Calculated properties

NbMoGe4 (space group C2/m), Re_Mo, 1 of 6 replaced by DFT (r2SCAN) → lattice parameter along the a axis 8.981 Å, unit cell dimension b 3.340 Å, lattice parameter c 6.717 Å, avg. dopant–NN distance (10 neighbors) 2.731 Å, relative change in mean atomic volume -0.354 %
Nb2CuAl3 (space group P63/mmc) by HSE03 → computed E_gap 0.00 eV
Sn3GeSSe7 (space group P3m1), Br_Se (site 6 of 7), 1 of 21 replaced by HSE06+D3(BJ) (remark: doubtful: it includes the strain energy of another functional's geometry) → substitution energy -0.16 eV
InGaAl2BSb5 (space group Cm) by DFT (r2SCAN) → formation energy per atom -0.04 eV atom⁻¹
Rh8Al7Sb (space group Cmmm), middle pair by PET-OMat-S (machine-learned potential) → energy of the pair relative to the two isolated defects -0.398 eV
VW2GeSi5 (space group I4mm), (1 1 0) face, 9.0 Å thick by hybrid DFT (HSE06) (remark: doubtful: it includes the strain energy of another functional's geometry) → γ_surf 2.44 J/m²
NbNiCuAl (space group F-43m) by SevenNet-0 (machine-learned potential) → formation energy per atom -0.28 eV atom⁻¹
K2GeF6 (space group Fm-3m), (1 1 0) face, 8.7 Å thick by DFT (PBEsol) → γ_surf 0.16 J/m²
PdNi6 (space group I4/mmm), Au substituting for Pd, 1 in 5 by rMS-RPBEl (remark: doubtful: it includes the strain energy of another functional's geometry) → substitution energy 0.22 eV
Pb4Sn4S4Te3Se (space group Cm) by PET-OMat-S (machine-learned potential) → modulus of rigidity (Hill average) 14.72 GPa, VRH Young's modulus 37.83 GPa, highest Gamma-point phonon wavenumber of the calculated cell 211.5 cm-1, νH 0.285, polycrystalline longitudinal elastic wave velocity vl 2.715 km s⁻¹, transverse sound velocity vt of the polycrystalline aggregate 1.489 km s⁻¹
Sc2PBi (space group R-3m), neutral V_P, 28-site supercell, all Δμ = 0 relative to the elemental phases by DFT (PBEsol) → ΔEf 3.99 eV
Mg4IrPtSi2 (space group P-6m2), (11-20) face, 6.3 Å thick by DFT (LDA) (remark: doubtful: it includes the strain energy of another functional's geometry) → γ_surf 1.53 J/m²